Sr2NiZn6 (P-3m1) by r²SCAN => interband ε_2 at 3 eV 8.1, interband ε_2 at 5 eV 3.7
trigonal ZrRh3Ga2 intermetallic (P-3m1, trigonal) by r²SCAN => mean net atomic charge of Zr from Bader analysis 1.69 e, mean net atomic charge of Rh from Bader analysis -0.86 e, mean net atomic charge of Ga from Bader analysis 0.44 e